Task: estimate the r²SCAN result for YHfPt (Pnma, No. 62).
Answer: mean Bader basin volume (Y) 16.3 Å³, mean Bader basin volume (Hf) 16.5 Å³ and mean Bader basin volume (Pt) 34.9 Å³